[r²SCAN] CuInW2O8 [C2/c]: rms displacement u_rms of Cu along [100] at T = 298 K = 0.101 Å, rms vibrational amplitude of Cu in the b direction at 298 K = 0.118 Å, Cu c-axis RMS displacement at 298 K = 0.086 Å, rms displacement u_rms of In along [100] at T = 298 K = 0.066 Å, rms vibrational amplitude of In in the b direction at 298 K = 0.074 Å, In c-axis RMS displacement at 298 K = 0.073 Å
[r²SCAN] SrZnSn [P63/mmc]: Sr c-axis RMS displacement at 298 K = 0.109 Å, u_rms of Sr perpendicular to c at 298 K = 0.108 Å, Zn c-axis RMS displacement at 298 K = 0.145 Å, u_rms of Zn perpendicular to c at 298 K = 0.095 Å, Sn c-axis RMS displacement at 298 K = 0.124 Å, u_rms of Sn perpendicular to c at 298 K = 0.086 Å